First-principles data

With B1WC, we obtain for 3R-copper aluminum oxide a calculated widest gap near the Fermi level of 3.368 eV and a calculated gap between filled and empty levels of 3.368 eV. With GW (G0W0 from PBEsol), we obtain for the (112̄0) facet of RbSbTe₂ (space group No. 160) (6.7 Å thick film) a calculated band gap of 1.94 eV. With PBEsol, we obtain for neutral vanadium on the Ta site (next to 3 Ta, 1 Ti and 12 V) in TiTa₃V₈ (space group No. 156) (supercell of 36 atoms) a density of states within about 0.4 eV of the Fermi level of 1.202 states/eV per atom. With r2SCAN, we obtain for ordered Sc₃BiSe₅.₅S₀.₅ (space group No. 6) a mean distance from S to its 3 nearest neighbours of 2.573 Å and a mean distance from Se to its 3 nearest neighbours of 2.753 Å. With HSEsol, we obtain for a neutral In monovacancy in In₂GaAl₄P₇ (space group No. 44) (supercell of 28 atoms) (remark: doubtful: the moment doesn't fit the electron count, so bands are partly filled on this k-mesh) a calculated widest gap near the Fermi level of 1.026 eV, a calculated gap between filled and empty levels of 0.000 eV, a net spin moment of the cell of 2 μB and a largest spin moment on one atom of 0.471 μB. With r2SCAN, we obtain for the (0 1 0) facet of Ba₆PtS₅ (space group No. 12) (20.1 Å thick film) an electron affinity of 1.95 eV. Calculations on Nb4W2Mo3 (space group P-3m1) with MACE-MPA-0 (machine-learned potential) (remark: without LO-TO splitting) yield a highest zone-center phonon frequency of 230 cm⁻¹. Calculations on Zr₄GaSnN₂ (space group No. 187) with r2SCAN yield a lattice constant a of 3.281 Å and a lattice constant c of 14.32 Å. Calculations on a neutral Sb monovacancy (next to 3 Ga and 1 In) in In₂GaPSb₂ (space group No. 156) (supercell of 24 atoms) with mBEEF yield a calculated gap between filled and empty levels of 0.000 eV. With PBEsol, we obtain for the (101) surface of Sc5Au4In (space group P4/mmm) (13.2 Å film) a surface energy of 1.54 J/m². Calculations on the (112̄0) facet of PtPd₃ (space group No. 187) (6.8 Å thick film) with HSEsol yield a calculated band gap of 0.00 eV. With MACE-MPA-0 (machine-learned potential), we obtain for Hf7ZrC2N2 (space group C2) a bulk modulus of 165 GPa. Calculations on Ag8Sn3 (space group C2/m) with HISS yield a calculated band gap of 0.00 eV. Calculations on PtSCl₂ (space group No. 2) with r2SCAN+rVV10 (remark: doubtful: two programs disagree under rev-vdW-DF2) yield a lattice constant a of 4.012 Å. With PBEsol+DMFT, we obtain for the (1 1 0) facet of CsFe₂Se₃ (space group No. 63) (22.1 Å thick film) a largest lasting moment of a d shell in the paramagnet of 1.173 μB, a largest instantaneous moment of a d shell of 2.095 μB and a mass enhancement of the quasiparticles of 2.508. With r2SCAN, we obtain for the (001) surface of CaCo4In6 (space group I-42m) (14.3 Å film) a calculated band gap of 0.00 eV.